crystal, symmetry, theory, result
Pd2PtZn, P4/mmm, r²SCAN, interband ε2 (3 eV) 11; interband ε2 (5 eV) 5.4
Ti2Au2In, P4/mbm, r²SCAN, permittivity at 633 nm (ε1) 1.1; permittivity at 633 nm (ε2) 26
BaHfZn4, P6/mmm, r²SCAN, mean interband ε2 from 800 to 2500 nm 22
C14H19BrO4, P2_1, r2SCAN+rVV10, "electrons per atom (filled shells, C 2p) 2.7; band centre from the valence band top (filled shells, C 2p) -4.87 eV; electrons per atom (filled shells, H 1s) 0.7; band centre from the valence band top (filled shells, H 1s) -4.88 eV; electrons per atom (filled shells, O 2p) 4.5; band centre from the valence band top (filled shells, O 2p) -3.61 eV"